Computed values

Q: What does PBEsol on r2SCAN+rVV10 geometries give for a slab model of the tetragonal Hf₀.₅Zr₀.₅O₂ (101) surface (P42/nmc, free-standing, 5 cation layers) (indexed on a 3.6 × 3.6 × 5.2 Å cell, Hf and Zr in alternate planes, with 5 H2O taken up on each face per 45 Å² cell) (remark: the same calculation in r2SCAN+rVV10 missed its lab check; the bare film is only metastable; it may have no barrier to the lower form; only metastable)?
A: The binding energy per adsorbed H₂O relative to the pristine film (negative for favorable binding) is -1.030 eV.